Q: What does optB88-vdW//PBE0-D3(BJ) give for the gas-phase reaction SiH4 → SiH3 + H (remark: not checked against measurements)?
A: The reaction enthalpy at 298 K is 376.3 kJ/mol.

Q: What does ωB97M(2)//PBE0-D3(BJ) give for the gas-phase reaction In(NMe2)3 → InH(NMe2)2 + MeN=CH2 (remark: not checked against measurements)?
A: The reaction enthalpy at 298 K is 81.6 kJ/mol.

Task: estimate the ωB97M-V//PBE0-D3(BJ) result for the gas-phase reaction Ir(thd)(CO)2 + NH3 → Ir(NH2)(CO)2 + Hthd (thd: 2,2,6,6-tetramethyl-3,5-heptanedionato) (remark: not checked against measurements).
Answer: reaction enthalpy at 298 K 137.6 kJ/mol, Gibbs energy of reaction at 298 K and 1 bar 122 kJ/mol, Gibbs energy of reaction at 500 K and 1 bar 110 kJ/mol and Gibbs energy of reaction at 700 K and 1 bar 98 kJ/mol

Q: What does ωB97M(2)//PBE0-D3(BJ) give for the gas-phase reaction Si(nPr)Cl3 + HF → SiFCl3 + C3H8?
A: The reaction enthalpy at 298 K is -116.6 kJ/mol.

Q: What does CCSD(T)//ωB97X-D3(BJ) give for the gas-phase reaction HCl + cyclo[CH2SiH2CH2SiH2] → CH3SiH2CH2SiH2Cl (second reactant: a molecular model of a carbosilane ring of two Si; surface modeled: a low-k organosilicate) (remark: not checked against measurements)?
A: The reaction enthalpy at 298 K is -174.3 kJ/mol.

Q: What does PBE0-D3(BJ) give for the gas-phase reaction CH3C(O)NCH2 → CH2NCO + CH3?
A: The reaction enthalpy at 298 K is 269.7 kJ/mol and the reaction entropy at 298 K and 1 bar is 159 J/(mol K).

Q: What does ωB97M-V//ωB97X-D3(BJ) give for the gas-phase abstraction Ir(EtCp)(chd) + OH → Ir(cyclo[CH2CHCHCHCHCH])(EtCp) + H2O (chd: 1,3-cyclohexadiene) (remark: this method missed its lab check on transition metals' reaction enthalpies)?
A: The reaction enthalpy at 298 K is -112.6 kJ/mol, the Gibbs energy of reaction at 100 °C and 1 bar is -121.1 kJ/mol, the Gibbs energy of reaction at 200 °C and 1 bar is -123.6 kJ/mol, the Gibbs energy of reaction at 300 °C and 1 bar is -126.2 kJ/mol and the Gibbs energy of reaction at 400 °C and 1 bar is -128.8 kJ/mol.

Task: estimate the CCSD(T)//PBE0-D3(BJ) result for the gas-phase reaction Zr(NMe2)3(OtBu) → Zr(NMe2)3(OH) + Me2C=CH2 (remark: not checked against measurements).
Answer: reaction enthalpy at 298 K 75.6 kJ/mol